Computed values

When cubic InIr₄Y (F-43m, No. 216) is calculated with GGA-PBEsol, the average DOS within approximately ±0.2 eV of the Fermi level is 1.027 states/eV per atom, the intraband plasma frequency ω_p (isotropic average) is 3.450 eV and the product of resistivity and electron mean free path, averaged over directions is 11.56 10⁻¹⁶ Ω m². When tetragonal Cu₄P (I4/m, No. 87) (lattice fixed to that of Cu₄As) is calculated with GGA-PBEsol, the average DOS within approximately ±0.2 eV of the Fermi level is 0.319 states/eV per atom. When InSnSb (P3m1) (-0.75% uniaxial strain along [0001]) is calculated with OFR2, the average DOS within approximately ±0.2 eV of the Fermi level is 0.396 states/eV per atom, the strain energy E_s is -0.273 meV per atom and the uniaxial stress (tension positive) is -0.327 GPa. We ran rev-vdW-DF2 on tetragonal OsYGe₃ (I4mm, No. 107) and found that its average DOS within approximately ±0.2 eV of the Fermi level is 0.351 states/eV per atom, its G_H is 37.77 GPa, its VRH-averaged elastic modulus E is 100.9 GPa, its C11 is 169.5 GPa, its C12 is 57.10 GPa and its C13 is 78.18 GPa.